First-principles data

- La8RuIrPd2 (P2/m): r²SCAN magnitude of the Pd quadrupole coupling constant 270 MHz, highest ν_NQR(Pd) 77.4 MHz
- ScCo3Si2 (P6/mmm): r²SCAN magnitude of the Co quadrupole coupling constant 20.9 MHz, highest ν_NQR(Co) 4.34 MHz, electric field gradient Vzz at Si -4.70 ×10²¹ V/m², ηQ(Si) 0.00
- Hf2Pd2Sn (P4/mbm): r²SCAN magnitude of the Pd quadrupole coupling constant 93.4 MHz, highest ν_NQR(Pd) 27.6 MHz, electric field gradient Vzz at Sn 7.42 ×10²¹ V/m², ηQ(Sn) 0.00
- RbK2(CO3)2 (R-3m): r²SCAN magnitude of the O quadrupole coupling constant 5.77 MHz, highest ν_NQR(O) 1.71 MHz
- K2CoAgH6 (P-3m1): r²SCAN magnitude of the Co quadrupole coupling constant 18.2 MHz, highest ν_NQR(Co) 3.90 MHz, electric field gradient Vzz at Ag -21.2 ×10²¹ V/m², ηQ(Ag) 0.00, electric field gradient Vzz at H 0.94 ×10²¹ V/m², ηQ(H) 0.12
- CrNbS5 (P2_1/m): r²SCAN+rVV10 magnitude of the Nb quadrupole coupling constant 23.6 MHz, highest ν_NQR(Nb) 3.91 MHz
- SrZnPF (P4/nmm): r²SCAN magnitude of the Zn quadrupole coupling constant 1.68 MHz, highest ν_NQR(Zn) 0.505 MHz, electric field gradient Vzz at P -0.87 ×10²¹ V/m², ηQ(P) 0.00, electric field gradient Vzz at F 1.07 ×10²¹ V/m², ηQ(F) 0.00
- CaPdCu2Ga4 (R-3m): r²SCAN magnitude of the Pd quadrupole coupling constant 45.0 MHz, highest ν_NQR(Pd) 13.5 MHz, electric field gradient Vzz at Cu 0.22 ×10²¹ V/m², ηQ(Cu) 0.00, magnitude of the Cu quadrupole coupling constant 1.18 MHz, highest ν_NQR(Cu) 0.592 MHz